Formula; Space group; Case; Theory; Remark; EA [eV]; observed
LaSH; P4/nmm, tetragonal; (100)-oriented surface, film thickness 16.3 Å; DFT (r2SCAN); -; 3.01; -
cubic cadmium(II) fluoride; -; (110)-oriented surface, film thickness 9.4 Å; HSE06@PBE; -; 3.77; CdF2 (fluorite, Fm-3m): electron affinity 4 eV (single crystal, photoemission yield)
silicon carbide (SiC); P-6m2, hexagonal; 2D sheet, 2-layer; HSE06@PBE; doubtful; 2.41; SiC (6H, P63mc): electron affinity 3.45 eV
MgSn5O6; Pmm2; sheet, 1 layer; r2SCAN+D3(BJ); doubtful; 2.64; -
gallium aluminum oxide (GaAlO3); R-3, rhombohedral; (0001)-oriented surface, film thickness 4.5 Å; HSE06@PBE; -; 2.82; -
TiBrCl; P4/nmm; (100) surface, 4.6 Å film; DFT-PBEsol; -; 3.37; -
Mg3F2Br4; I4/mmm, tetragonal; (100)-oriented surface, film thickness 11.6 Å; DFT-PBEsol; -; 3.84; -
potassium palladium oxide (K2PdO2); Immm, orthorhombic; (010)-oriented surface, film thickness 5.3 Å; DFT-PBEsol; -; 1.52; -
Ga3As2Sb; I-4m2, tetragonal; (100)-oriented surface, film thickness 8.4 Å; BLYP; -; 3.70; -
GeSi3; C2/m, monoclinic; (001)-oriented surface, H-terminated 6.7 Å slab; DFT (r2SCAN); -; 3.44; -
SnPbSeTe; P4/nmm, tetragonal; (100)-oriented surface, film thickness 4.4 Å; hybrid DFT (HSE06); -; 3.33; -
SiGeO4; I41md, tetragonal; (110)-oriented surface, film thickness 8.6 Å; HSE06@PBE; -; 4.86; -
GaAlNAs; R3m, rhombohedral; (11-20)-oriented surface, film thickness 3.5 Å; revPBE; -; 3.00; -
CdPbSTe; R3m, rhombohedral; (11-20)-oriented surface, film thickness 8.4 Å; DFT (r2SCAN); -; 3.58; -
alpha-sodium disulfide; -; (10-10)-oriented surface, film thickness 17.7 Å; DFT-PBE; -; 3.37; -
C; -; As substituting for C in a sheet, 1 in 32; DFT-PBEsol; doubtful; 4.29; -